Simulation summary

crystal & space group & system & method & remark & result \\
\hline
interstitial H in amorphous In2O3 (in cells of 150 atoms) & - & q = +1, O–H group with O–In = 2.15, 2.22, 2.32 Å and H···O = 1.43 Å to the next O & r2SCAN & a learned potential made the glass; this method's wavenumbers just missed their lab check & ν_O-H (harmonic) 2306 cm-1; O–H bond distance 1.039 Å; q$_{Bader}$(H) 0.62 e \\
*CH$_{3}$CH(CH$_{3}$)OH → *CH$_{3}$CH(CH$_{2}$)OH + *H on CH$_{2}$CHCH$_{2}$*-precovered Rh(111), 3.0 CH$_{2}$CHCH$_{2}$* nm⁻² & - & simulation cell of 1.01 nm² in the surface plane & harmonic transition-state theory on RPBE//rev-vdW-DF2 & may be too fast, as any rise to the separated fragments isn't counted; the reactant is unbound in this method, so this means little & log10 k$_{f}$(200 °C) in s⁻¹ -0.1; log10 k$_{f}$(300 °C) in s⁻¹ 2.0; log10 k$_{f}$(400 °C) in s⁻¹ 3.6 \\
amorphous SiO2 between Ru(0001) electrodes with 1.1 more O per nm² & - & Ru atom (bonded to 1 Si at 2.50 Å and 11 Ru at 2.61 to 2.76 Å; bonded to the added Si; 2.1 Å into the electrode from the electrode's outer plane) at Si on Ru's site (in the electrode's outer plane) in a stack & PBEsol ΔSCF on r2SCAN geometries & atoms' shifts narrowly missed their lab check; one small model of the interface & offset of the solid's Fermi-referenced Ru 3d binding energy from the vacuum-referenced Ru 3d ionization energy of gaseous RuO$_{4}$ -14.71 eV; Ru 3d XPS chemical shift from the mean line of the electrode interior in the defect-free stack -0.13 eV; initial-state contribution to the Ru 3d core-level shift relative to the mean line position inside the electrode without the defect -0.08 eV; ΔE$_{B}$(Ru 3d), final-state component, with zero at the mean line inside the electrode of the defect-free stack -0.05 eV \\
CH$_{3}$OH on CH$_{2}$CHCH$_{2}$-precovered Ir(211) (1.8 CH$_{2}$CHCH$_{2}$/nm²) & - & simulation cell of 1.09 nm² in the surface plane & optB88-vdW//rev-vdW-DF2 & the same calculation in rev-vdW-DF2 missed its lab check on clean surfaces & ΔE$_{ads}$ (negative for stable adsorption) -0.79 eV; adsorption energy difference from the bare surface (positive if weaker) 0.15 eV \\
initially clean Mo(110) with 4.8 Cl atoms added per nm² & - & recoil ejection of Mo from the surface, out-of-plane outward kick to Mo, recoil energy 9.989 eV, surface bonds 10 Mo-Mo and 2 Mo-Cl, 1.82 Å below the highest atom, 0.84 nm² cell, T 0 K, one MD run & r2SCAN molecular dynamics & - & ΔPE at 13.31 fs 1.52 eV; ΔPE at 25.01 fs 3.31 eV; ΔPE at 42.11 fs 3.59 eV; ΔPE at 62.17 fs 5.06 eV; ΔPE at 85.78 fs 6.83 eV; ΔPE at 112.5 fs 7.71 eV \\
GaSb & F-43m & recoiling Ga atom, bonded to 4 Sb, 144-atom cell at 0 K, kicked along [-1 0.15 0.55], 46° from pointing at a bonded neighbour, on a line that passes 1.2 Å from the Sb atom 4.9 Å ahead & r2SCAN molecular dynamics & not checked against measurements; the atoms were still rearranging at a trajectory's end & total formation energy of the relaxed defects left by a recoil of 24.8 eV 1.40 eV \\
amorphous SiO$_{2}$ with 1.4 free OH groups per nm² & - & one impact of a neutral 25 eV Ne atom, incident along the normal, aimed at a point 0.1 Å from the highest Si atom, on a line that passes 1.28 Å from O at the top and 1.96 Å from H 0.1 Å above the top, slab at 0 K & r2SCAN molecular dynamics & the total energy wasn't well conserved; one trajectory, not a mean; a learned potential made the glass & residual kinetic energy of the retained atoms when the run ends at 276 fs 8.17 eV; change in potential energy ΔU at the end of the trajectory, t = 276 fs 5.58 eV; E$_{diss}$ (damping into the surrounding solid, end of the 276 fs run) 4.21 eV \\
diamond (C) & - & substitutional strontium impurity (Sr$_{C}$), charge state +1, 3 unpaired electrons, free-carrier scattering neglected & HSE06 (partly with r2SCAN force constants) + T-matrix and Boltzmann transport & the same calculation in r2SCAN missed its lab check on dopants that give free carriers; leaves out scattering by the defect's spin or reorientation; from a small supercell, whose images affect the defect strongly & threshold defect concentration (10% decrease in lattice thermal conductivity κ$_{lat}$, 300 K) 1e+18 cm^-3; threshold defect concentration (50% decrease in lattice thermal conductivity κ$_{lat}$, 300 K) 1.4e+19 cm^-3 \\
H_i defect in amorphous Sn-Zn oxide, cation ratio Sn:Zn = 2:1 & - & - & HSE06 (relaxed in HSE06) & a learned potential made the glass; not checked against measurements; some of its traps are shallow in r2SCAN, and may ionise in a larger cell & s.d. over sites of ΔE(hydride → OH next to two trapped electrons) for q = -1 0.59 eV \\
IrO2 & P42/mnm & dissolved Mn, rich limits set by the pure elements or spontaneous vacancies, ignoring other compounds & PBEsol on r2SCAN geometries & not checked against measurements & Ir-rich equilibrium activation enthalpy of interstitial diffusion, with its most stable site as the zero of energy 4.51 eV; O-rich equilibrium activation enthalpy of interstitial diffusion, with its most stable site as the zero of energy 7.16 eV \\
amorphous In-Ga oxide (In:Ga = 3:1) & - & O atom (neighbours In at 2.14 Å (which has 4 O), In at 2.21 Å (6 O), In at 2.27 Å (5 O), In at 2.27 Å (6 O); 2.16 Å from the defect) at an O vacancy (charge +2; the missing O was bonded to 3 In and 1 Ga; nearest metals In at 2.1 Å, In at 2.2 Å, In at 2.6 Å, Ga at 2.6 Å and In at 3.6 Å) & HSE06 ΔSCF on r2SCAN geometries & not checked against measurements; a learned potential made the glass; without the cell's charged background, about 0.2 eV higher per unit of positive charge & XPS chemical shift ΔE$_{b}$ of the O 1s level relative to its mean in the defect-free film 0.60 eV \\
aqueous deprotonation reaction [Cd(C$_{5}$H$_{7}$O$_{2}$)(H$_{2}$O)$_{5}$]⁺ → [Cd(C$_{5}$H$_{7}$O$_{2}$)(OH)(H$_{2}$O)$_{2}$] + H⁺ + 2 H$_{2}$O & - & ligand, in any protonation state: acetylacetonate & ωB97M-V/C-PCM//B3LYP-D4 with no outer waters and a literature proton hydration energy & the same calculation in ωB97M-V/SMD missed its lab check & −log K$_{a}$ at 25 °C 7.8 \\
ordered Mg$_{0.25}$Zn$_{0.75}$Se & #215 & chromium-for-magnesium substitution (Cr$_{Mg}$), ordered alloy & r2SCAN & - & shortest Cr–Se separation, defect charge +2 2.38 Å; displacement of Cr from the lattice site in charge state +2 0.02 Å; shortest Cr–Se separation, defect charge +1 2.46 Å; displacement of Cr from the lattice site in charge state +1 0.12 Å; shortest Cr–Se separation, defect charge 0 2.52 Å; displacement of Cr from the lattice site in charge state 0 0.02 Å \\
reaction of H$_{3}$O⁺(aq) with the InAs model cluster In(OH)$_{2}$(H$_{2}$O)-AsH$_{2}$ that hydrolyzes the In–As bond & - & 6 more waters included explicitly, 1 mol dm⁻³ etchant, proceeds by hydrolysis & ωB97M-V/SMD//B3LYP-D4 & this method missed its lab check; the metal has fewer neighbors than in many solids, so may react far more easily than its film; the metal may hold too few waters; ωB97M-V's barriers on metals are below measured ones & activation free energy at 25 °C (largest rise from the reactants or any earlier minimum) 94.6 kJ/mol; base-10 logarithm of the per-bond Eyring rate in s⁻¹ at 25 °C and an etchant concentration of 1 mol L⁻¹ -3.8 \\
CdTe (F-43m) with N replacing 6.25% of the Te atoms (9.0×10²⁰ cm⁻³) & - & neutral dopants in a periodic supercell, lattice constants fixed at the undoped r2SCAN+rVV10 values, without SOC & TASK on r2SCAN geometries & the same calculation in HSE06 missed its lab check & calculated shift in band-gap energy when the undoped host is given as many holes, balanced by a uniform negative background charge 0.033 eV; absorption-edge upshift ΔE (undoped host + jellium, same hole concentration p) 0.394 eV; Drude effective mass of the pure host with as many valence-band holes on a homogeneous negative background 0.646 m₀; unscreened ħω_p (undoped host, same hole concentration in jellium) 1.39 eV \\
Si-I & - & silicon self-interstitial (Si$_{i}$), spin state with total moment 1 μB for defect charge +1 and 0 μB for defect charge 0, metastable form of the defect at charge +1 & r2SCAN & one charge is never the lowest (negative U); such energies were too low in their lab check & vertical optical emission energy, conduction band to defect, charge +1 before capture 0.13 eV; vertical photoionization energy for hole emission from charge state +1 0.64 eV \\
orthorhombic Hf$_{0.5}$Zr$_{0.5}$O$_{2}$(100)/amorphous SiO$_{2}$ stack & - & Zr atom (bonded to 6 O at 2.05 to 2.26 Å and 1 Si at 2.83 Å; 4.0 Å from the defect's centre; 1.4 Å into the orthorhombic Hf0.5Zr0.5O2 from the interface) at an O vacancy with added H (charge -1; 0.3 Å into the amorphous SiO2 from the interface) in a stack & HSE06 ΔSCF & atoms' shifts narrowly missed their lab check; one small model of the interface; the alloy is an ordered stand-in; atoms move off their sites & E$_{B}$(Zr 3d, with defect) − E$_{B}$(Zr 3d, same atom without defect) -0.78 eV \\
a-InGaZnO (In:Ga:Zn = 1:4:1) & - & H atom (neighbours Ga at 1.66 Å (which has 5 O), Zn at 1.84 Å (4 O); nearest O at 2.49 and 2.52 Å) at interstitial H (charge -1; as H on metal; nearest metals Ga at 1.7 Å, Zn at 1.8 Å, Ga at 2.8 Å, Ga at 3.0 Å and Ga at 3.1 Å) & r2SCAN & such values missed their lab check, which had only other elements; a learned potential made the glass; usually not the lowest form at this charge & quadrupolar coupling C_Q(²H) 0.047 MHz; EFG tensor asymmetry 0.67 \\
amorphous In-Ga oxide (In:Ga = 1:1) & - & O atom (bonded to 2 In and 1 Ga; 2.30 Å from the defect) at an O vacancy holding one H (charge -1; as H on metal; the missing O was bonded to 1 In and 3 Ga; nearest metals In at 1.5 Å, Ga at 1.7 Å, Ga at 2.1 Å, Ga at 2.7 Å and Ga at 3.0 Å) & HSE06 on r2SCAN geometries & such values missed their lab check; a learned potential made the glass; metals trap two of the electrons, and in HSE06 such forms are almost never as stable as charge +1; includes a lasting rearrangement of the glass & ¹⁷O quadrupole coupling C_Q (eQV_zz/h) 4.34 MHz \\
Sn at the coincidence interface of Rh(111) with Ti-terminated TiN(111) & - & one solute atom per 1.00 nm², matched at 16:13 surface cells, rotated by 13.9°, TiN strained by -0.4% and -0.4% & r2SCAN & not checked against measurements; an idealized interface, with no sites tried inside the TiN; the conductor would break within itself first & free-surface segregation energy of a substitutional solute in rhodium, segregated to the Rh fracture surface (negative if bound) -1.44 eV \\
clean RuAl(110) surface & - & ordered monolayer of the phosphonic acid C12H11O3P (R-PO(OH)2 → RPO3H* + ½ H2, R = biphenyl-4-yl), surface density 3.99 molecules per nm², 2 in each cell & r2SCAN+rVV10 on rev-vdW-DF2 geometries & not checked against measurements; r2SCAN+rVV10's magnetism here may be an artefact & grafting energy per molecule from the vapour onto the ungrafted surface (favourable when negative) -2.69 eV; work function of the bare surface 4.81 eV \\
polar orthorhombic (Pca21) ZrO2 with Ba on 3.12% of the cation sites and Mo on 3.12% of the cation sites & - & stress-free, one quasi-random Zr30BaMoO64 cell, uniform polarization reversal with the polar and spacer layers swapping roles & HSE06 on r2SCAN+rVV10 geometries & - & calculated E$_{g}$ (at the transition state) 3.4 eV \\
BN & #216 & boron-vacancy-assisted migration of boron-site beryllium, path: the lowest for long-range travel, charge -4 & r2SCAN & the pair may not be bound; not checked against measurements & energy barrier to migration with the cell volume changed hydrostatically by -1.5% 3.539 eV; energy barrier to migration with the cell volume changed hydrostatically by +1.5% 3.473 eV; minimum hopping barrier among orientations at ε$_{biaxial}$ = -2% in the (001) plane 3.246 eV; minimum hopping barrier among orientations at ε$_{biaxial}$ = +2% in the (001) plane 3.204 eV; activation energy for migration in the most favorable orientation, uniaxially stressed along [110] to -1% strain 3.437 eV; activation energy for migration in the most favorable orientation, uniaxially stressed along [110] to +1% strain 3.409 eV \\
monoclinic Ga$_{2}$O$_{3}$ & - & iron–lithium complex (Fe$_{Ga}$–Li$_{i}$), charge +1, spin 5/2, on the Ga site with 6 O at a mean 2.00 Å, about C1 symmetry, nucleus: O with 2 Ga at 1.83 to 1.96 Å and 1 Fe at 1.94 Å, 1.94 Å from the atom with the most spin & PBEsol on HSE06 geometries & - & a$_{iso}$(¹⁷O) -13.5 MHz; axial component of the ¹⁷O hyperfine tensor, (A∥ − A$_{iso}$)/2 -2.14 MHz; nuclear quadrupole coupling constant of ¹⁷O 3.96 MHz; Voronoi spin population of the atom 0.191 electrons \\